## bare Pt(111) surface relative to amorphous SiO2 with 4.1 OH nm⁻², initial uptake of MoCl5 after the inhibitor trimethoxy(propyl)silane (100 Pa; a layer with a one-molecule gap in each cell wherever it stays), precursor at 10 Pa
transition-state theory on rev-vdW-DF2//r2SCAN+rVV10 (no better than guessing on published processes) results
remark: this method missed its lab check on sticking probabilities; first steps on ideal surfaces, not a film's selectivity; one patch of a glass that a learned potential made; the slab has a lower form; this approach missed its lab check on selectivity; uptake on Pt(111) is rough; uptake on SiO2 may be too low
lg of the substrate-to-substrate uptake rate ratio, Pt(111) divided by SiO2, T = 250 °C: 2.0
lg of the substrate-to-substrate uptake rate ratio, Pt(111) divided by SiO2, T = 400 °C: 2.5